VPd3 (Pm-3m), +3% uniaxial deformation along [001] / WC (remark: doubtful) / average electron speed at the Fermi level 2.085 10⁵ m/s